Calculated properties

At the RPBE on r²SCAN+rVV10 geometries level, a short-circuited metal-ferroelectric-metal capacitor with (001)-oriented Pca21 Hf₀.₅Zr₀.₅O₂ and CoAl(110) electrodes (t_FE = 8 cation layers, ordered alloy, CoAl (CsCl type) strained to match the FE, single domain, abrupt electrode/FE interfaces, P = 0 for cubic fluorite) (remark: the same calculation in HSE06 missed its lab check; the electrode is strained by up to 6.9%; sensitive to spin) shows a Φ_n (P pointing away from the interface) of 1.11 eV, an n-type SBH (polarization into the interface) of 2.22 eV and a hole Schottky barrier height with polarization pointing toward the interface of 1.95 eV.
According to RPBE on r²SCAN+rVV10 geometries, a shorted capacitor of polar (Pca21) Hf0.5Zr0.5O2 (001) between Si-ended CoSi2(001) electrodes (8 cation planes thick, ordered alloy, fluorite-type CoSi2 strained to fit the film, abrupt single-domain model, polarization counted from cubic fluorite, with 1/2 F added for each outermost cation at its top interface, polarized toward the top interface) (remark: the same calculation in HSE06 missed its lab check; the electrode is strained by up to 5.1%) has a Φ_n (P pointing away from the interface) of 1.35 eV, an n-type SBH (polarization into the interface) of 1.36 eV, a p-type SBH (polarization away from the interface) of 2.78 eV and a hole Schottky barrier height with polarization pointing toward the interface of 2.77 eV.
According to PBEsol with a finer k-mesh on r²SCAN+rVV10 geometries, a shorted capacitor of tetragonal (P4mm) PbZr0.5Ti0.5O3 (001) between Ni-ended NiAl(001) electrodes (17 cation planes thick, ending in (Zr,Ti)O2, ordered alloy, CsCl-type NiAl strained to fit the film, abrupt single-domain model) (remark: the same calculation in HSE06 missed its lab check; carriers spilled into the film in r2SCAN+rVV10, so barriers and fields reflect a pinned band edge, not the interface) has a Φ_n (P pointing away from the interface) of 1.14 eV, an n-type SBH (polarization into the interface) of -0.12 eV, a p-type SBH (polarization away from the interface) of 1.28 eV and a hole Schottky barrier height with polarization pointing toward the interface of 2.54 eV.
At the LDA on r²SCAN+rVV10 geometries level, a shorted capacitor of wurtzite Al0.67Sc0.33N (0001) between Ti-ended TiN(111) electrodes (8 cation planes thick, ordered alloy with zigzag chains of the rarer cation, rock-salt TiN strained to fit the film, single domain, with 1/3 O added for each outermost cation at its top interface, polarized away from the top interface) (remark: the same calculation in HSE06 missed its lab check; the electrode is strained by up to 5.6%; an interface reacted; sensitive to spin; carriers spilled into the film in r2SCAN+rVV10, so barriers and fields reflect a pinned band edge, not the interface) shows a Φ_n (P pointing away from the interface) of -0.33 eV, an n-type SBH (polarization into the interface) of 1.51 eV, a p-type SBH (polarization away from the interface) of 3.24 eV and a hole Schottky barrier height with polarization pointing toward the interface of 1.40 eV.